Calculated properties

[r²SCAN+rVV10] Co1 Mg2 Sn1 (#194), +1% uniaxial strain along [11-20]: near-Fermi-level density of states (DOS, window half-width ≈ 0.2 eV) = 0.560 states/eV per atom, ΔE vs. the undeformed cell = 0.827 meV per atom, uniaxial stress σ (positive in tension) = 1.296 GPa
[PBEsol+SOC] Pt1 Ru1 (#123): frequency of the lowest Γ-point optical mode (negative values denote imaginary frequencies) = 162.1 cm^-1